Computed values

HfMoTe2S2 (space group P3m1)
functional: r²SCAN
ρ: 6.36 g/cm³
signed distance to the hull of all other phases (positive above): 7 meV/atom
cohesive energy of the solid: 4.79 eV per atom

YCuZn4 (space group P-6m2), (21-30) slab
functional: GGA-PBEsol
surface formation energy: 1.48 J m-2